First-principles data

Calculations on the reaction AlH(Me-amd)* → AlH* + Me-amd* on Al/Cu-terminated θ-CuAl2(101) (Me-amd: N,N'-dimethylacetamidinate) with r2SCAN+rVV10//rev-vdW-DF2 (remark: this method puts whole depositions too far uphill) yield an energy change of the surface reaction, each species adsorbed on its own of 0.39 eV.
With optB88-vdW//rev-vdW-DF2, we obtain for the reaction COH* → OH* + C* on Rh(100) (remark: not checked against measurements) an energy change of the surface reaction, each species adsorbed on its own of -0.42 eV.
With r2SCAN+rVV10, we obtain for the reaction C=C + NH3 → C(NH2)-CH of one molecule with one C=C bond in a-C:H (36 at.% H, C96H54) (at one 1.36 Å bond picked for a low transition state, with the attacked C bonded to 3 C, and the double bond's other C to 3 C at angles of 117° and 124° to the bond) (remark: this method missed its lab check on reaction energies; the glass is a bond-switching model) an E(product) − E(empty glass) − E(free molecule) of -0.33 eV.
With optB88-vdW//rev-vdW-DF2, we obtain for H loss from cyclo[C(CCH2)CHCHCHCH]* to the surface, giving cyclo[C(CCH2)CCHCHCH]* + H*, on Co/Si-terminated CoSi2(110) (remark: not checked against measurements) an energy change of the surface reaction, each species adsorbed on its own of -0.09 eV.